DFT results

crystal  space group  theory  calculated V(dE_g/dV) [eV]  pressure coefficient of the energy gap (dE_g/dp) [meV per GPa]  calculated derivative of the smallest direct bandgap with respect to ln V [eV]
Ga2GeSe  I-42d  r2SCAN  -6.49  108.7  -6.49